Calculated properties

Compound  Symmetry  Case  Functional  Remark  Result
monoclinic Li₄GeCO₆  #5  under an applied pressure of 8 GPa  mBJ  -  CBM effective mass 2.06 m₀
orthorhombic ordered Zr₀.₅Ti₀.₅O₂  #65  +2.4% equibiaxial strain in (001)  PET-MAD-S 1.6 (machine-learned potential)  -  volume 12.0 Å3/atom
W3MoS8  Imm2  -2% uniaxial strain along [100]  PBE+D3(BJ)  -  longest W bond length in the first coordination shell 2.413 Å; mean transverse normal strain 0.332 %
tetragonal Pb₂HfSnO₆  #123  lattice parameters set to Pb₂TiSnO₆ values  DFT-r2SCAN  doubtful  CBM effective mass 0.28 m₀
trigonal Al₂Ni  #164  -  PET-OMAD-S (machine-learned potential)  -  volume 13.5 Å3/atom
TlGeN2  P63/mmc  -  MACE-MPA-0 (machine-learned potential)  -  formation energy per atom 0.87 eV per atom
orthorhombic KLaHf₂O₆  #38  -  HSE06@PBE  -  calculated band gap Eg 5.50 eV
tetragonal Gd₂O₃  #115  -  DFT-PBE  -  magnetic moment per atom 2.80 μB/atom
tetragonal HfTiZr₂O₈  #111  +3% strain applied along the [001] axis  DFT-PBEsol  -  volume 10.9 Å3/atom
orthorhombic Fe₃PtNi₈  #47  -  PET-OMat-S (machine-learned potential)  -  Voigt–Reuss–Hill shear modulus 93.61 GPa; modulus of elasticity (Hill average) 235.6 GPa
trigonal ordered HgS₀.₅Te₀.₅  #156  +1% equibiaxial strain in (0001)  Stillinger-Weber (force field)  -  volume 29.3 Å3/atom
MnS  Fm-3m  -  DFT-r2SCAN  not the ground state  magnetic moment per atom 2.34 μB/atom
rhombohedral LaCo₂BO₆  #155  -  MACE-MPA-0 (machine-learned potential)  -  volume 10.9 Å3/atom
trigonal ordered MoSe₀.₅Te₁.₅  #156  under uniaxial strain of +2% in the [112̄0] direction, other dimensions fixed  PET-MAD-S 1.6+D3(BJ) (machine-learned potential)  -  E(ε) − E(0) 4.177 meV per atom; uniaxial stress σ (positive in tension) 2.713 GPa
trigonal Zn₄SSe₂Te  #156  -  SevenNet-0 (machine-learned potential)  -  Voigt–Reuss–Hill shear modulus 19.41 GPa; modulus of elasticity (Hill average) 52.12 GPa; c11 81.72 GPa; c12 46.32 GPa; c13 36.23 GPa; c33 95.71 GPa
rhombohedral W₃CP₂  #155  -  DFT-r2SCAN  -  c33 563.0 GPa; c44 191.7 GPa
trigonal Cr₃NiBi₄  #164  -  SevenNet-l3i5 (machine-learned potential)  -  incompressibility 60 GPa
monoclinic Ni₂Pd₂Si₃Ge  #6  -  DFT-PBE  -  calculated band gap Eg 0.00 eV
Re₂VS₄Se₂  -  two-dimensional crystal  rev-vdW-DF2  -  density of states within about 0.2 eV of the Fermi energy 0.388 states/eV per atom
tetragonal MgGeN₂  #122  -  DFT (LDA)  -  volume 11.5 Å3/atom
HfNBr  R-3m  on the lattice of HfNCl  DFT (LDA)  -  calculated band gap Eg 1.61 eV
Sr2MnReO6  Fm-3m  -  DFT-r2SCAN  -  maximum spin magnetic moment on a single atom 4.420 μ_B
HfTi3Si8  Amm2  +2.25% shear strain between [100] and [010]  optB88-vdW  -  calculated band gap Eg 0.00 eV
orthorhombic ordered Ge₀.₂₅Si₀.₇₅C  #25  -  r2SCAN+rVV10  -  volume 11.3 Å3/atom
tetragonal Sr₂TiBiSe₆  #123  -  DFT-PBE  -  density of states within about 0.2 eV of the Fermi energy 0.475 states/eV per atom
trigonal K₂AuMnCl₆  #164  -  DFT-PBE  -  magnetic moment per atom 0.40 μB/atom
Ba2HfO4  I4/mmm  at 12 GPa  HSE06@PBE  -  calculated min. direct gap 5.144 eV
Pd3Nb2Se8  Pbam  -  DFT-r2SCAN  -  unit cell dimension a 10.99 Å; b 15.38 Å; unit-cell edge length c 3.593 Å; theoretical density 6.215 g/cm3; average nearest-neighbor distance 2.479 Å
rhombohedral Ga₇P₆As  #160  -  DFT-PBEsol  -  volume 20.5 Å3/atom
Mo2STe3  P3m1  -  DFT-PBE  doubtful: it includes the strain energy of another functional's geometry  formation energy per atom -0.33 eV per atom
monoclinic In₂O₃  #12  +2% equibiaxial strain in (100)  DFT-r2SCAN  doubtful  harmonic mean of the directional hole effective masses 2.155 m₀
gamma-TiAl  -  under an applied pressure of 3 GPa  DFT-PBE  -  volume 15.8 Å3/atom